| Formula | System | Functional | Remark | Result |
|---|---|---|---|---|
| gaseous RhCl(NH2) | name: amidochlororhodium | ωB97X-D3(BJ) | a ground state's spin is unsure | vibrational zero-point energy 0.728 eV; harmonic wavenumber of the lowest-frequency vibration 97 cm^-1; highest harmonic frequency 3587 cm^-1 |
| gaseous TaF5(PH3)⁺ | doublet, in loosely held pieces, cation of: pentafluoro(phosphine)tantalum | ωB97X-D3(BJ) | - | vibrational zero-point energy 1.029 eV |
| gaseous GaH2Br | name: bromodihydridogallium | ωB97X-D3(BJ) | - | vibrational zero-point energy 0.389 eV |
| gaseous CH2(SiCl3)2 | name: bis(trichlorosilyl)methane | ωB97X-D3(BJ) | - | vibrational zero-point energy 1.084 eV |
| gaseous TeO2(OH)2 | name: dihydroxodioxotellurium | ωB97X-D3(BJ) | - | vibrational zero-point energy 0.905 eV; harmonic wavenumber of the lowest-frequency vibration 169 cm^-1; highest harmonic frequency 3817 cm^-1 |
| gaseous Mo(OMe)4 | name: tetramethoxomolybdenum | ωB97X-D3(BJ) | a ground state's spin is unsure | vibrational zero-point energy 4.585 eV |
| gaseous GeHMeCl⁺ | singlet, cation of: chlorohydrido(methyl)germanium | ωB97X-D3(BJ) | - | vibrational zero-point energy 1.241 eV; harmonic wavenumber of the lowest-frequency vibration 27 cm^-1; highest harmonic frequency 3197 cm^-1 |
| gaseous SiHClI2⁻ | doublet, anion of: chlorodiiodosilane | ωB97X-D3(BJ) | - | vibrational zero-point energy 0.304 eV; harmonic wavenumber of the lowest-frequency vibration 62 cm^-1; highest harmonic frequency 2180 cm^-1 |
| gaseous AlI | name: aluminium monoiodide | ωB97X-D3(BJ) | - | vibrational zero-point energy 0.021 eV; ωe 344 cm^-1 |
| gaseous SbCl2(NCO)⁺ | doublet, cation of: dichloro(isocyanato)antimony | ωB97X-D3(BJ) | - | vibrational zero-point energy 0.431 eV; harmonic wavenumber of the lowest-frequency vibration 29 cm^-1; highest harmonic frequency 2334 cm^-1 |
| gaseous TiCl2(OH)2⁻ | doublet, anion of: dichlorodihydroxotitanium | ωB97X-D3(BJ) | - | vibrational zero-point energy 0.752 eV; harmonic wavenumber of the lowest-frequency vibration 87 cm^-1; highest harmonic frequency 3907 cm^-1 |
| gaseous TiF4(NCMe)⁺ | doublet, rearranged, cation of: (acetonitrile)tetrafluorotitanium | ωB97X-D3(BJ) | - | vibrational zero-point energy 1.569 eV |
| gaseous CFCl3⁻ | doublet, much stretched, anion of: trichlorofluoromethane | ωB97X-D3(BJ) | - | vibrational zero-point energy 0.239 eV; harmonic wavenumber of the lowest-frequency vibration 65 cm^-1; highest harmonic frequency 1091 cm^-1 |
| gaseous GaCl3(OH2) | name: aquatrichlorogallium | ωB97X-D3(BJ) | - | vibrational zero-point energy 0.800 eV; harmonic wavenumber of the lowest-frequency vibration 108 cm^-1; highest harmonic frequency 3865 cm^-1 |
| gaseous ScHEt2⁻ | doublet, rearranged, anion of: diethylhydridoscandium | ωB97X-D3(BJ) | - | vibrational zero-point energy 3.516 eV |
| gaseous CF3⁺ | singlet, cation of: trifluoromethyl radical | ωB97X-D3(BJ) | - | vibrational zero-point energy 0.399 eV |